Calculated properties

Formula & Space group & Case & Theory & Remark & Result \\
\hline
Sr$_{2}$PtCu$_{3}$Ge$_{4}$ & C222 & point defect Bi$_{\mathrm{Ge}}$ (site 3 of 3), sublattice concentration 1/12 & DFT (r2SCAN) & - & density of states within about 0.4 eV of the Fermi level 0.401 states/eV per atom \\
Cu$_{3}$Nb$_{2}$O$_{8}$ & P$\bar{1}$ & point defect Ba$_{\mathrm{Nb}}$, sublattice concentration 1/4 & DFT-PBEsol & not the ground state; doubtful: two programs disagree under PBEsol & density of states within about 0.4 eV of the Fermi level 0.328 states/eV per atom; net spin moment of the cell 1.021 μB \\
L12 MnNi3 & Pm-3m & Mo substituting for Ni, 4.17% Mo & DFT-PBEsol & doubtful: the average over energy may be far from the value at the Fermi level itself, and can even change the other way & density of states within about 0.4 eV of the Fermi level 1.061 states/eV per atom; spin polarisation near the Fermi level 12.05 % \\
Mn$_{2}$Rh$_{9}$Ni & P4/mmm & - & DFT-PBEsol & doubtful & density of states within about 0.4 eV of the Fermi level 1.247 states/eV per atom; spin polarisation near the Fermi level 27.33 %; largest spin moment on one atom 2.553 μB \\
HfZr12Al3 & P4/mmm & neutral Hf-on-Al antisite (site 1 of 2), 32-atom cell & hybrid DFT (HSE06) & - & density of states within about 0.4 eV of the Fermi level 0.840 states/eV per atom \\
Sc$_{3}$P$_{2}$Bi & P6$_{3}$/mmc & point defect Ti$_{\mathrm{Sc}}$ (3-fold site), sublattice concentration 1/18 & HISS & - & density of states within about 0.4 eV of the Fermi level 0.263 states/eV per atom \\
Hf$_{3}$Si$_{2}$ & P4/mbm & point defect Ru$_{\mathrm{Hf}}$ (4-fold site), sublattice concentration 1/24 & DFT-PBEsol & - & density of states within about 0.4 eV of the Fermi level 0.629 states/eV per atom \\
TiAu$_{4}$ & I4/m & point defect Hf$_{\mathrm{Au}}$, dopant: Hf, 6.25% & mBEEF & - & density of states within about 0.4 eV of the Fermi level 0.651 states/eV per atom \\
Co$_{5}$Cu$_{2}$ & C2/m & - & DFT-PBEsol & - & density of states within about 0.4 eV of the Fermi level 0.960 states/eV per atom; spin polarisation near the Fermi level -60.04 %; largest spin moment on one atom 1.613 μB \\
HfZr4NbN6 & P3m1 & neutral N vacancy (site 1 of 6), 36-atom cell & hybrid DFT (HSE06) & - & density of states within about 0.4 eV of the Fermi level 0.294 states/eV per atom \\
Y$_{2}$Ir$_{3}$Ga & P6$_{3}$/mmc & - & r2SCAN+D3(BJ)-ATM+SOC & - & density of states within about 0.4 eV of the Fermi level 0.622 states/eV per atom \\
Sc$_{4}$C$_{2}$Bi & R$\bar{3}$m & point defect W$_{\mathrm{Sc}}$ (site 2 of 2), dopant: W, 6.25% & DFT-PBEsol & - & density of states within about 0.4 eV of the Fermi level 0.619 states/eV per atom \\